When YRu(BO₃)₂ (R3̄, #148) is calculated with r2SCAN meta-GGA, the cell volume per atom is 11 A^3/atom. When Fe₉Pd₉Pt₈ (P4/m, #83) is calculated with r2SCAN meta-GGA, the bulk modulus B is 203 GPa. When Ca2BiO4 (Pbam) is calculated with r2SCAN meta-GGA, the shear modulus G is 55 GPa and the elastic modulus (E) is 142 GPa. We ran r2SCAN meta-GGA on the Fe₄Rh₃Pd(110) surface (P4/mmm, #123) and found that its specific surface energy is 1.9 J m-2. We ran r2SCAN meta-GGA on InGe₃N₅ (P2₁, #4) and found that its cell volume per atom is 13 A^3/atom. When Mn3AlAs3 (P42/mnm) is calculated with r2SCAN+rVV10, the maximum local magnetic moment is 3.93 μ_B, the magnetic polarization J is 0.00 T and the energy of the lowest non-ferromagnetic order relative to the ferromagnetic state is -387.9 meV per magnetic atom. We ran r2SCAN meta-GGA on the InGaSnO₅(102̄) surface (P2/m, #10) and found that its specific surface energy is 1.0 J m-2. We ran r2SCAN+rVV10 on CuTiO₂(SeO₃) (P1̄, #2) (remark: the magnetic order is undecided) and found that its maximum local magnetic moment is 0.67 μ_B, its magnetic polarization J is 0.00 T and its energy of the lowest non-ferromagnetic order relative to the ferromagnetic state is -0.5 meV per magnetic atom. We ran r2SCAN meta-GGA on YZnON (P3m1, #156) and found that its magnetic moment per atom is 0.0 μB per atom. When Zr2MoN3 (Cmcm) is calculated with r2SCAN meta-GGA, the heat of formation is -1.4 eV per atom. When KFeSe2 (C2/c) is calculated with r2SCAN+rVV10, the ρ is 3.84 g/cm³, the E_hull (compound itself excluded from the hull) is 45 meV per atom and the cohesion energy is 3.68 eV per atom. When PtSnS2 (P1) is calculated with r2SCAN+rVV10, the ρ is 7.94 g/cm³, the E_hull (compound itself excluded from the hull) is 81 meV per atom and the cohesion energy is 4.45 eV per atom. We ran r2SCAN meta-GGA on Na₄InO₂F₃ (R3̄m, #166) and found that its ρ is 4.05 g/cm³, its E_hull (compound itself excluded from the hull) is 0 meV per atom and its cohesion energy is 4.03 eV per atom. When CoFeSc₂GaO₇ (Pmma, #51) is calculated with r2SCAN+U, the bulk modulus B is 184 GPa. We ran r2SCAN meta-GGA on the Cu₃Rh₂Ir₆PS₁₆(100) surface (I4̄2m, #121) and found that its WF is 5.2 eV. We ran PBEsol+DMFT at 600 K, paramagnetic on ZnNiRuO₄ (P4₁22, #91) and found that its largest equal-time local moment ⟨m_z²⟩^(1/2) from dynamical mean-field theory (DMFT) is 2.01 μ_B, its largest long-time local moment (z component, paramagnetic DMFT) is 1.84 μ_B and its Eg (DMFT, paramagnetic) is 0.0 eV. When FeNb₄Te₄ (Ibam, #72) is calculated with r2SCAN+rVV10 (remark: the magnetic order is undecided), the maximum local magnetic moment is 1.78 μ_B, the magnetic polarization J is 0.00 T, the magnitude of the spin polarization at the Fermi level is 0.00 % and the energy of the lowest non-ferromagnetic order relative to the ferromagnetic state is -2 meV per magnetic atom. When Mn₂₃B₆ (Fm3̄m, #225) is calculated with r2SCAN meta-GGA, the ρ is 6.76 g/cm³, the E_hull (compound itself excluded from the hull) is 41 meV per atom, the cohesion energy is 3.99 eV per atom and the electronic density of states at the Fermi level N(EF) is 0.57 per eV per atom. We ran PBEsol+DMFT at 600 K with a fixed double counting, paramagnetic on CoGa₂Al (Cmcm, #63) and found that its charge gap of the paramagnetic DMFT solution is 0.0 eV, its correlation-induced mass enhancement calculated with DMFT is 1.34, its DMFT electronic specific heat coefficient per formula unit is 4.9 mJ/(mol K²), its largest equal-time local moment ⟨m_z²⟩^(1/2) from dynamical mean-field theory (DMFT) is 1.35 μ_B and its largest long-time local moment (z component, paramagnetic DMFT) is 0.19 μ_B. When perovskite InCrO₃ is calculated with r2SCAN+U, the heat of formation is -2.1 eV per atom. We ran r2SCAN meta-GGA on CsInO2 (R-3m) and found that its magnetic moment per atom is 0.0 μB per atom. We ran r2SCAN+rVV10 on Sn3SiO5 (P2/c) and found that its magnetic moment per atom is 0.0 μB per atom. When BiInNbTe5 (P1) is calculated with r2SCAN+rVV10, the ρ is 6.61 g/cm³, the E_hull (compound itself excluded from the hull) is 38 meV per atom, the cohesion energy is 3.44 eV per atom and the electronic density of states at the Fermi level N(EF) is 0.17 per eV per atom. When Zn2CrS4 (Cm) is calculated with r2SCAN+rVV10 (remark: the magnetic order is undecided), the magnetic moment per atom is 0.3 μB per atom.